Q: What does DFT-r2SCAN give for UNTe (space group P4/nmm, tetragonal)?
A: The elastic constant C11 is 186 GPa, the elastic constant C12 is 41.6 GPa, the elastic constant C13 is 17.9 GPa, the elastic constant C33 is 20.2 GPa, the elastic constant C44 is 18.0 GPa and the elastic constant C66 is 37.8 GPa.

Q: What does DFT-r2SCAN give for Pt4Co2Fe3 (space group C2/m, monoclinic)?
A: The elastic constant C11 is 328 GPa, the elastic constant C12 is 177 GPa, the elastic constant C13 is 138 GPa, the elastic constant C22 is 258 GPa, the elastic constant C23 is 200 GPa and the elastic constant C33 is 332 GPa.

Task: estimate the DFT-r2SCAN result for RbBa2P5O15 (space group Pc).
Answer: elastic constant C11 73.0 GPa, elastic constant C12 24.5 GPa, elastic constant C13 31.4 GPa, elastic constant C22 67.2 GPa, elastic constant C23 33.4 GPa and elastic constant C33 62.7 GPa

Q: What does DFT-r2SCAN give for CuBF5 (space group C2/c, monoclinic)?
A: The elastic constant C44 is 6.6 GPa, the elastic constant C55 is 25.7 GPa, the elastic constant C66 is 8.8 GPa, the elastic constant C15 is 0.5 GPa, the elastic constant C25 is 8.1 GPa and the elastic constant C35 is -20.4 GPa.

Q: What does DFT-r2SCAN give for PrAs2 (space group P21/c, monoclinic)?
A: The elastic constant C11 is 120 GPa, the elastic constant C12 is 42.7 GPa, the elastic constant C13 is 44.7 GPa, the elastic constant C22 is 118 GPa, the elastic constant C23 is 43.0 GPa and the elastic constant C33 is 130 GPa.

Task: estimate the r²SCAN+U result for NiPd2O6Se (space group C2/c, monoclinic).
Answer: elastic constant C44 61.4 GPa, elastic constant C55 75.7 GPa, elastic constant C66 61.6 GPa, elastic constant C15 63.3 GPa, elastic constant C25 -25.3 GPa and elastic constant C35 -9.2 GPa

Q: What does DFT-r2SCAN give for PdS2O7 (space group P21/c, monoclinic)?
A: The elastic constant C11 is 54.3 GPa, the elastic constant C12 is 23.4 GPa, the elastic constant C13 is 9.3 GPa, the elastic constant C22 is 57.5 GPa, the elastic constant C23 is 17.3 GPa and the elastic constant C33 is 62.7 GPa.

Q: What does r²SCAN+U give for Y2MgMnO6 (space group C2/m)?
A: The elastic constant C46 is -2.2 GPa.

Task: estimate the DFT-r2SCAN result for SnZnAu4La2 (space group P-3m1, trigonal).
Answer: elastic constant C11 115 GPa, elastic constant C12 83.4 GPa, elastic constant C13 70.9 GPa, elastic constant C33 104 GPa, elastic constant C44 23.2 GPa and elastic constant C14 -2.6 GPa

Q: What does r²SCAN+U give for WMgLa2O6 (space group P-1, triclinic)?
A: The elastic constant C45 is 10.7 GPa, the elastic constant C46 is 10.8 GPa and the elastic constant C56 is -12.0 GPa.

Task: estimate the r²SCAN+rVV10 result for PtLa4N2Te2 (space group C2/m, monoclinic).
Answer: elastic constant C46 0.6 GPa

Q: What does DFT-r2SCAN give for green phase CuLu2BaO5?
A: The elastic constant C11 is 256 GPa, the elastic constant C12 is 79.6 GPa, the elastic constant C13 is 103 GPa, the elastic constant C22 is 319 GPa, the elastic constant C23 is 69.7 GPa and the elastic constant C33 is 204 GPa.